Calculations on Ga substituting for C (site 3 of 4) in AgC4NH3I [P-1] (1 in 16) with SCAN+rVV10 (remark: doubtful: it includes the strain energy of another functional's geometry) yield a substitution energy E_sub of 2.33 eV. With evGW@r²SCAN, we obtain for ordered Sn₀.₂₅Ge₀.₅Si₀.₂₅Se₂ [P2] a calculated widest gap in the density of states around EF of 3.139 eV and a calculated energy gap between occupied and unoccupied states of 3.139 eV. With r2SCAN, we obtain for Al₈Ir₂W (001) [Immm] (thickness t = 16.5 Å) an avg. NN distance rNN of 2.564 angstrom, a slab thickness between the outermost nuclei of 15.04 angstrom and a shortest interatomic contact of 2.440 angstrom. With DSH, we obtain for a rubidium-on-strontium substitution (Rb_Sr) in ordered Sr₀.₂₅Ca₀.₇₅O [Pm-3m] (on 1 of 8 sublattice sites) a total magnetic moment per cell of 1 Bohr magnetons and a maximum local spin moment of 0.156 Bohr magnetons. With PBEsol, we obtain for Y3PbC [Pm-3m] a mean density of states in a window of roughly ±0.4 eV centred on EF of 0.439 states/eV per atom, a polycrystalline shear modulus in the Voigt-Reuss-Hill approximation of 63.96 GPa, an isotropic Young's modulus in the Voigt–Reuss–Hill (VRH) scheme of 153.2 GPa, an elastic constant C11 of 185.1 GPa, an elastic constant C12 of 34.18 GPa and an elastic constant C44 of 57.26 GPa. Calculations on In₂Te₃ [R-3c] with LDA yield a mean density of states in a window of roughly ±0.2 eV centred on EF of 0.146 states/eV per atom. With PBEsol, we obtain for PdY₅Te₄ [I4/m] (remark: without LO-TO splitting) a highest phonon wavenumber at q = 0 (without LO–TO splitting) of 175 cm^-1. With PBEsol, we obtain for Al₃AgNi [R3m] an elastic constant C33 of 172.8 GPa, an elastic constant C44 of 50.50 GPa, a Poisson's ratio (Voigt–Reuss–Hill average) of 0.327, a longitudinal wave velocity of the polycrystalline aggregate of 5.452 km s⁻¹, an isotropic aggregate VS of 2.766 km s⁻¹ and a ΘD (elastic) of 375.6 K. With HSEsol, we obtain for RuTiZr₂N₄ (100) [P2₁/m] (thickness t = 10.2 Å) a calculated band gap of 0.00 eV. Calculations on PbTe₂ (001) [Pa-3] (thickness t = 15.3 Å) with WC yield an EA of 3.63 eV. Calculations on a carbon-on-nitrogen substitution (C_N) (3-fold site) in KH₈N₃ [C222₁] (on 1 of 18 sublattice sites) with HSE06 yield a calculated widest gap in the density of states around EF of 2.402 eV, a calculated energy gap between occupied and unoccupied states of 2.402 eV, a total magnetic moment per cell of 1 Bohr magnetons and a maximum local spin moment of 0.214 Bohr magnetons. Calculations on Ir₆Hf₅Mg (001) [Immm] (thickness t = 6.5 Å) with PBEsol yield a workfunction of 4.49 eV.